tungsten trioxide (P2_1/c) was studied in r2SCAN, where its phononic thermal conductivity κ_ph parallel to the crystallographic a axis at room temperature from the BTE at the r2SCAN level equals 11.15 W m-1 K-1, its r2SCAN lattice thermal conductivity κ_L in the b direction at room temperature from the phonon Boltzmann equation equals 8.25 W m-1 K-1, its κ_L along c at room temperature (r2SCAN-BTE) equals 6.20 W m-1 K-1, its phonon MFP at 50% of cumulative κ_L at room temperature from the Boltzmann transport equation with r2SCAN equals 17.1 nm, its Tr(κ_L)/3 of the isotopically pure material at room temperature (BTE, r2SCAN functional) equals 8.55 W m-1 K-1 and its proportion of heat-carrying phonon scattering due to four-phonon interactions in an r2SCAN BTE calculation at room temperature equals 6.7 %.
Mg2Al2Se5 (P-3m1) was studied in r²SCAN+rVV10, where its phononic thermal conductivity κ_ph parallel to the crystallographic a axis at room temperature from the BTE at the r2SCAN level equals 8.38 W m-1 K-1, its r2SCAN lattice thermal conductivity κ_L in the b direction at room temperature from the phonon Boltzmann equation equals 8.38 W m-1 K-1, its κ_L along c at room temperature (r2SCAN-BTE) equals 1.07 W m-1 K-1, its phonon MFP at 50% of cumulative κ_L at room temperature from the Boltzmann transport equation with r2SCAN equals 28.7 nm, its Tr(κ_L)/3 of the isotopically pure material at room temperature (BTE, r2SCAN functional) equals 6.17 W m-1 K-1 and its proportion of heat-carrying phonon scattering due to four-phonon interactions in an r2SCAN BTE calculation at room temperature equals 7.5 %.
Al6C3N2 (R-3m) was studied in r2SCAN (remark: without scattering by electrons), where its phononic thermal conductivity κ_ph parallel to the crystallographic a axis at room temperature from the BTE at the r2SCAN level equals 44.75 W m-1 K-1, its r2SCAN lattice thermal conductivity κ_L in the b direction at room temperature from the phonon Boltzmann equation equals 44.75 W m-1 K-1, its κ_L along c at room temperature (r2SCAN-BTE) equals 27.32 W m-1 K-1, its Tr(κ_L)/3 of the isotopically pure material at room temperature (BTE, r2SCAN functional) equals 39.00 W m-1 K-1 and its lattice contribution to the thermal conductivity at room temperature, maximized over direction (Boltzmann equation, r2SCAN functional) equals 44.75 W m-1 K-1.
BaS3 (P-421m) was studied in r2SCAN, where its phononic thermal conductivity κ_ph parallel to the crystallographic a axis at room temperature from the BTE at the r2SCAN level equals 1.83 W m-1 K-1, its r2SCAN lattice thermal conductivity κ_L in the b direction at room temperature from the phonon Boltzmann equation equals 1.83 W m-1 K-1, its κ_L along c at room temperature (r2SCAN-BTE) equals 1.68 W m-1 K-1, its phonon MFP at 50% of cumulative κ_L at room temperature from the Boltzmann transport equation with r2SCAN equals 29.7 nm, its Tr(κ_L)/3 of the isotopically pure material at room temperature (BTE, r2SCAN functional) equals 1.78 W m-1 K-1 and its proportion of heat-carrying phonon scattering due to four-phonon interactions in an r2SCAN BTE calculation at room temperature equals 8.9 %.
Ca4PdO6 (R-3c) was studied in r2SCAN, where its phononic thermal conductivity κ_ph parallel to the crystallographic a axis at room temperature from the BTE at the r2SCAN level equals 3.45 W m-1 K-1, its r2SCAN lattice thermal conductivity κ_L in the b direction at room temperature from the phonon Boltzmann equation equals 3.45 W m-1 K-1, its κ_L along c at room temperature (r2SCAN-BTE) equals 5.44 W m-1 K-1, its phonon MFP at 50% of cumulative κ_L at room temperature from the Boltzmann transport equation with r2SCAN equals 14.3 nm, its Tr(κ_L)/3 of the isotopically pure material at room temperature (BTE, r2SCAN functional) equals 4.13 W m-1 K-1 and its proportion of heat-carrying phonon scattering due to four-phonon interactions in an r2SCAN BTE calculation at room temperature equals 9.5 %.
Si2TeS2 (Cc) was studied in r²SCAN+rVV10, where its phononic thermal conductivity κ_ph parallel to the crystallographic a axis at room temperature from the BTE at the r2SCAN level equals 1.09 W m-1 K-1, its r2SCAN lattice thermal conductivity κ_L in the b direction at room temperature from the phonon Boltzmann equation equals 1.09 W m-1 K-1, its κ_L along c at room temperature (r2SCAN-BTE) equals 1.22 W m-1 K-1, its phonon MFP at 50% of cumulative κ_L at room temperature from the Boltzmann transport equation with r2SCAN equals 16.1 nm, its Tr(κ_L)/3 of the isotopically pure material at room temperature (BTE, r2SCAN functional) equals 1.07 W m-1 K-1 and its proportion of heat-carrying phonon scattering due to four-phonon interactions in an r2SCAN BTE calculation at room temperature equals 13.7 %.
zabuyelite (lithium carbonate) was studied in r2SCAN, where its phononic thermal conductivity κ_ph parallel to the crystallographic a axis at room temperature from the BTE at the r2SCAN level equals 7.85 W m-1 K-1, its r2SCAN lattice thermal conductivity κ_L in the b direction at room temperature from the phonon Boltzmann equation equals 6.70 W m-1 K-1, its κ_L along c at room temperature (r2SCAN-BTE) equals 4.13 W m-1 K-1, its phonon MFP at 50% of cumulative κ_L at room temperature from the Boltzmann transport equation with r2SCAN equals 28.9 nm, its Tr(κ_L)/3 of the isotopically pure material at room temperature (BTE, r2SCAN functional) equals 6.50 W m-1 K-1 and its proportion of heat-carrying phonon scattering due to four-phonon interactions in an r2SCAN BTE calculation at room temperature equals 36.6 %. When it is measured, the thermal conductivity is 1.463 W/(m K) (solid).
Within r²SCAN+rVV10, Sr2ZnAsN (P21/m) is found to have a phononic thermal conductivity κ_ph parallel to the crystallographic a axis at room temperature from the BTE at the r2SCAN level of 3.61 W m-1 K-1, a r2SCAN lattice thermal conductivity κ_L in the b direction at room temperature from the phonon Boltzmann equation of 5.68 W m-1 K-1, a κ_L along c at room temperature (r2SCAN-BTE) of 2.83 W m-1 K-1, a phonon MFP at 50% of cumulative κ_L at room temperature from the Boltzmann transport equation with r2SCAN of 26.3 nm, a Tr(κ_L)/3 of the isotopically pure material at room temperature (BTE, r2SCAN functional) of 4.16 W m-1 K-1 and a proportion of heat-carrying phonon scattering due to four-phonon interactions in an r2SCAN BTE calculation at room temperature of 7.5 %.
BeCdGe2Sb4 (I-4) was studied in r2SCAN, where its phononic thermal conductivity κ_ph parallel to the crystallographic a axis at room temperature from the BTE at the r2SCAN level equals 12.79 W m-1 K-1, its r2SCAN lattice thermal conductivity κ_L in the b direction at room temperature from the phonon Boltzmann equation equals 12.79 W m-1 K-1, its κ_L along c at room temperature (r2SCAN-BTE) equals 10.27 W m-1 K-1, its phonon MFP at 50% of cumulative κ_L at room temperature from the Boltzmann transport equation with r2SCAN equals 311.3 nm, its Tr(κ_L)/3 of the isotopically pure material at room temperature (BTE, r2SCAN functional) equals 12.24 W m-1 K-1 and its proportion of heat-carrying phonon scattering due to four-phonon interactions in an r2SCAN BTE calculation at room temperature equals 14.0 %.
Within r2SCAN, ilmenite-type cadmium metagermanate is found to have a phononic thermal conductivity κ_ph parallel to the crystallographic a axis at room temperature from the BTE at the r2SCAN level of 9.58 W m-1 K-1, a r2SCAN lattice thermal conductivity κ_L in the b direction at room temperature from the phonon Boltzmann equation of 9.58 W m-1 K-1, a κ_L along c at room temperature (r2SCAN-BTE) of 7.31 W m-1 K-1, a phonon MFP at 50% of cumulative κ_L at room temperature from the Boltzmann transport equation with r2SCAN of 58.1 nm, a Tr(κ_L)/3 of the isotopically pure material at room temperature (BTE, r2SCAN functional) of 8.98 W m-1 K-1 and a four-phonon contribution to the total scattering rate of heat-carrying phonons at room temperature (r2SCAN) of 6.6 %.
stannite-type CuZn2GaS4 was studied in r²SCAN+rVV10, where its phononic thermal conductivity κ_ph parallel to the crystallographic a axis at room temperature from the BTE at the r2SCAN level equals 17.21 W m-1 K-1, its r2SCAN lattice thermal conductivity κ_L in the b direction at room temperature from the phonon Boltzmann equation equals 17.21 W m-1 K-1, its κ_L along c at room temperature (r2SCAN-BTE) equals 18.29 W m-1 K-1, its phonon MFP at 50% of cumulative κ_L at room temperature from the Boltzmann transport equation with r2SCAN equals 298.7 nm, its Tr(κ_L)/3 of the isotopically pure material at room temperature (BTE, r2SCAN functional) equals 17.90 W m-1 K-1 and its proportion of heat-carrying phonon scattering due to four-phonon interactions in an r2SCAN BTE calculation at room temperature equals 16.0 %.
Within r2SCAN, SrMg2N2 (P-3m1) is found to have a phononic thermal conductivity κ_ph parallel to the crystallographic a axis at room temperature from the BTE at the r2SCAN level of 12.05 W m-1 K-1, a r2SCAN lattice thermal conductivity κ_L in the b direction at room temperature from the phonon Boltzmann equation of 12.05 W m-1 K-1, a κ_L along c at room temperature (r2SCAN-BTE) of 7.96 W m-1 K-1, a phonon MFP at 50% of cumulative κ_L at room temperature from the Boltzmann transport equation with r2SCAN of 45.8 nm, a Tr(κ_L)/3 of the isotopically pure material at room temperature (BTE, r2SCAN functional) of 10.87 W m-1 K-1 and a proportion of heat-carrying phonon scattering due to four-phonon interactions in an r2SCAN BTE calculation at room temperature of 7.0 %.
Within r2SCAN, Gd3AuO6 (P-1) (remark: without scattering by spins) is found to have a phononic thermal conductivity κ_ph parallel to the crystallographic a axis at room temperature from the BTE at the r2SCAN level of 6.96 W m-1 K-1, a r2SCAN lattice thermal conductivity κ_L in the b direction at room temperature from the phonon Boltzmann equation of 7.57 W m-1 K-1, a κ_L along c at room temperature (r2SCAN-BTE) of 5.66 W m-1 K-1, a Tr(κ_L)/3 of the isotopically pure material at room temperature (BTE, r2SCAN functional) of 6.68 W m-1 K-1 and a lattice contribution to the thermal conductivity at room temperature, maximized over direction (Boltzmann equation, r2SCAN functional) of 7.76 W m-1 K-1.
Within r²SCAN+rVV10, β-lead(II) oxide is found to have a phononic thermal conductivity κ_ph parallel to the crystallographic a axis at room temperature from the BTE at the r2SCAN level of 1.38 W m-1 K-1, a r2SCAN lattice thermal conductivity κ_L in the b direction at room temperature from the phonon Boltzmann equation of 3.46 W m-1 K-1, a κ_L along c at room temperature (r2SCAN-BTE) of 7.22 W m-1 K-1, a phonon MFP at 50% of cumulative κ_L at room temperature from the Boltzmann transport equation with r2SCAN of 21.5 nm, a Tr(κ_L)/3 of the isotopically pure material at room temperature (BTE, r2SCAN functional) of 4.03 W m-1 K-1 and a proportion of heat-carrying phonon scattering due to four-phonon interactions in an r2SCAN BTE calculation at room temperature of 11.4 %. When PbO (phase not stated) is measured, the thermal conductivity is 2.77 W/(m K) (ceramic, 311 K, bulk density 7.98 g/cm3, not fully dense) and the thermal conductivity is 2.77 W/(m K) (ceramic, 311 K, not fully dense, bulk density 7.98 g/cm3, high vacuum apparatus).
Within r2SCAN, Ba6Mg11F34 (P-1) is found to have a phononic thermal conductivity κ_ph parallel to the crystallographic a axis at room temperature from the BTE at the r2SCAN level of 1.81 W m-1 K-1, a r2SCAN lattice thermal conductivity κ_L in the b direction at room temperature from the phonon Boltzmann equation of 1.83 W m-1 K-1, a κ_L along c at room temperature (r2SCAN-BTE) of 1.82 W m-1 K-1, a phonon MFP at 50% of cumulative κ_L at room temperature from the Boltzmann transport equation with r2SCAN of 24.7 nm, a Tr(κ_L)/3 of the isotopically pure material at room temperature (BTE, r2SCAN functional) of 1.78 W m-1 K-1 and a proportion of heat-carrying phonon scattering due to four-phonon interactions in an r2SCAN BTE calculation at room temperature of 9.0 %.
ilmenite sodium bismuthate (R-3) was studied in r2SCAN, where its phononic thermal conductivity κ_ph parallel to the crystallographic a axis at room temperature from the BTE at the r2SCAN level equals 6.53 W m-1 K-1, its r2SCAN lattice thermal conductivity κ_L in the b direction at room temperature from the phonon Boltzmann equation equals 6.53 W m-1 K-1, its κ_L along c at room temperature (r2SCAN-BTE) equals 2.42 W m-1 K-1, its phonon MFP at 50% of cumulative κ_L at room temperature from the Boltzmann transport equation with r2SCAN equals 33.3 nm, its Tr(κ_L)/3 of the isotopically pure material at room temperature (BTE, r2SCAN functional) equals 5.17 W m-1 K-1 and its proportion of heat-carrying phonon scattering due to four-phonon interactions in an r2SCAN BTE calculation at room temperature equals 8.0 %.
Within r2SCAN, Ac2GeO5 (Pnma) is found to have a phononic thermal conductivity κ_ph parallel to the crystallographic a axis at room temperature from the BTE at the r2SCAN level of 1.19 W m-1 K-1, a r2SCAN lattice thermal conductivity κ_L in the b direction at room temperature from the phonon Boltzmann equation of 1.74 W m-1 K-1, a κ_L along c at room temperature (r2SCAN-BTE) of 1.10 W m-1 K-1, a phonon MFP at 50% of cumulative κ_L at room temperature from the Boltzmann transport equation with r2SCAN of 2.7 nm, a Tr(κ_L)/3 of the isotopically pure material at room temperature (BTE, r2SCAN functional) of 1.35 W m-1 K-1 and a proportion of heat-carrying phonon scattering due to four-phonon interactions in an r2SCAN BTE calculation at room temperature of 13.9 %.
In2SbAs (P-4m2) was studied in r²SCAN+rVV10 (remark: without scattering by electrons), where its phononic thermal conductivity κ_ph parallel to the crystallographic a axis at room temperature from the BTE at the r2SCAN level equals 12.84 W m-1 K-1, its r2SCAN lattice thermal conductivity κ_L in the b direction at room temperature from the phonon Boltzmann equation equals 12.84 W m-1 K-1, its κ_L along c at room temperature (r2SCAN-BTE) equals 11.48 W m-1 K-1, its Tr(κ_L)/3 of the isotopically pure material at room temperature (BTE, r2SCAN functional) equals 12.42 W m-1 K-1 and its lattice contribution to the thermal conductivity at room temperature, maximized over direction (Boltzmann equation, r2SCAN functional) equals 12.84 W m-1 K-1.
Within r2SCAN, Ta2Pt3Se8 (Pbam) is found to have a phononic thermal conductivity κ_ph parallel to the crystallographic a axis at room temperature from the BTE at the r2SCAN level of 2.05 W m-1 K-1, a r2SCAN lattice thermal conductivity κ_L in the b direction at room temperature from the phonon Boltzmann equation of 1.52 W m-1 K-1, a κ_L along c at room temperature (r2SCAN-BTE) of 17.22 W m-1 K-1, a phonon MFP at 50% of cumulative κ_L at room temperature from the Boltzmann transport equation with r2SCAN of 54.2 nm, a Tr(κ_L)/3 of the isotopically pure material at room temperature (BTE, r2SCAN functional) of 7.06 W m-1 K-1 and a proportion of heat-carrying phonon scattering due to four-phonon interactions in an r2SCAN BTE calculation at room temperature of 7.3 %.
layered lithium niobite was studied in r2SCAN, where its phononic thermal conductivity κ_ph parallel to the crystallographic a axis at room temperature from the BTE at the r2SCAN level equals 27.52 W m-1 K-1, its r2SCAN lattice thermal conductivity κ_L in the b direction at room temperature from the phonon Boltzmann equation equals 27.52 W m-1 K-1, its κ_L along c at room temperature (r2SCAN-BTE) equals 5.32 W m-1 K-1, its phonon MFP at 50% of cumulative κ_L at room temperature from the Boltzmann transport equation with r2SCAN equals 21.7 nm, its Tr(κ_L)/3 of the isotopically pure material at room temperature (BTE, r2SCAN functional) equals 20.41 W m-1 K-1 and its proportion of heat-carrying phonon scattering due to four-phonon interactions in an r2SCAN BTE calculation at room temperature equals 15.4 %.
Within r2SCAN, Sr3Si2As4 (C2/c) is found to have a phononic thermal conductivity κ_ph parallel to the crystallographic a axis at room temperature from the BTE at the r2SCAN level of 3.21 W m-1 K-1, a r2SCAN lattice thermal conductivity κ_L in the b direction at room temperature from the phonon Boltzmann equation of 2.66 W m-1 K-1, a κ_L along c at room temperature (r2SCAN-BTE) of 3.12 W m-1 K-1, a phonon MFP at 50% of cumulative κ_L at room temperature from the Boltzmann transport equation with r2SCAN of 33.2 nm, a Tr(κ_L)/3 of the isotopically pure material at room temperature (BTE, r2SCAN functional) of 3.17 W m-1 K-1 and a proportion of heat-carrying phonon scattering due to four-phonon interactions in an r2SCAN BTE calculation at room temperature of 8.0 %.
Within r²SCAN+rVV10, YZnAsO (P4/nmm) is found to have a phononic thermal conductivity κ_ph parallel to the crystallographic a axis at room temperature from the BTE at the r2SCAN level of 7.03 W m-1 K-1, a r2SCAN lattice thermal conductivity κ_L in the b direction at room temperature from the phonon Boltzmann equation of 7.03 W m-1 K-1, a κ_L along c at room temperature (r2SCAN-BTE) of 3.44 W m-1 K-1, a phonon MFP at 50% of cumulative κ_L at room temperature from the Boltzmann transport equation with r2SCAN of 16.1 nm, a Tr(κ_L)/3 of the isotopically pure material at room temperature (BTE, r2SCAN functional) of 5.87 W m-1 K-1 and a proportion of heat-carrying phonon scattering due to four-phonon interactions in an r2SCAN BTE calculation at room temperature of 6.9 %.
Ag2CdGeS4 (Pmn2_1) was studied in r2SCAN, where its phononic thermal conductivity κ_ph parallel to the crystallographic a axis at room temperature from the BTE at the r2SCAN level equals 0.81 W m-1 K-1, its r2SCAN lattice thermal conductivity κ_L in the b direction at room temperature from the phonon Boltzmann equation equals 0.59 W m-1 K-1, its κ_L along c at room temperature (r2SCAN-BTE) equals 0.67 W m-1 K-1, its phonon MFP at 50% of cumulative κ_L at room temperature from the Boltzmann transport equation with r2SCAN equals 21.1 nm, its Tr(κ_L)/3 of the isotopically pure material at room temperature (BTE, r2SCAN functional) equals 0.70 W m-1 K-1 and its proportion of heat-carrying phonon scattering due to four-phonon interactions in an r2SCAN BTE calculation at room temperature equals 32.0 %.
Within r²SCAN+rVV10, ordered Mg0.5Cd0.5SnAs2 (I-4) is found to have a phononic thermal conductivity κ_ph parallel to the crystallographic a axis at room temperature from the BTE at the r2SCAN level of 7.63 W m-1 K-1, a r2SCAN lattice thermal conductivity κ_L in the b direction at room temperature from the phonon Boltzmann equation of 7.63 W m-1 K-1, a κ_L along c at room temperature (r2SCAN-BTE) of 7.31 W m-1 K-1, a phonon MFP at 50% of cumulative κ_L at room temperature from the Boltzmann transport equation with r2SCAN of 217.5 nm, a Tr(κ_L)/3 of the isotopically pure material at room temperature (BTE, r2SCAN functional) of 7.63 W m-1 K-1 and a proportion of heat-carrying phonon scattering due to four-phonon interactions in an r2SCAN BTE calculation at room temperature of 13.9 %.